Computed values

potassium gold iodide K5AuI4 in I4/mmm, tetragonal by strained cells' levels (r²SCAN, without spin-orbit coupling) → hole deformation potential 1.2 eV
MgZnSeS in P3m1 by strained cells' levels (r²SCAN, without spin-orbit coupling) → hole deformation potential 2.5 eV
strontium copper zirconium sulfide Sr2Cu2ZrS5 in C2/m, monoclinic by strained cells' levels (r²SCAN, without spin-orbit coupling) → hole deformation potential 1.4 eV
magnesium cyanamide (MgCN2) in R-3m, rhombohedral by strained cells' levels (r²SCAN, without spin-orbit coupling) → hole deformation potential 2.3 eV
Ag2ZnSiO4 in Pc by strained cells' levels (r²SCAN, without spin-orbit coupling) → hole deformation potential 3.2 eV
KGaSb4 in Pnma by strained cells' levels (r²SCAN, without spin-orbit coupling) → hole deformation potential 2.6 eV
Ag2SnSe2S in Cmc21, orthorhombic by strained cells' levels (r²SCAN, without spin-orbit coupling) → hole deformation potential 3.0 eV
Cu2In2SiS6 in Cc, monoclinic by strained cells' levels (r²SCAN, without spin-orbit coupling) → hole deformation potential 1.0 eV